Calculated properties

## CH2NC(CH3)NC/Ru(10-15) adsorption system
rev-vdW-DF2 results
shortest bond from adsorbate C to surface Ru: 2.08 Å
shortest bond from adsorbate N to surface Ru: 2.03 Å
longest C-N bond length within the adsorbate: 1.42 Å
C-C bond length within the adsorbate: 1.49 Å